Formula  Space group  Theory  Energy of formation [eV per atom]  measured
MgB4  Pnma  PET-OMat (a learned potential that was trained on PBE), at its own relaxed structure and not DFT's  -0.10  formation enthalpy -105.1 kJ/mol (298 K)
cubic GaV4S8  -  vdW-DF3-opt2  -1.02  -
Mo2S3  P21/m  optB88-vdW  -0.80  formation enthalpy -410.2 kJ/mol, or -0.8503 eV/atom (298 K)
α-GeSe  -  rVV10  -0.26  formation enthalpy -50.3 kJ/mol (298.15 K)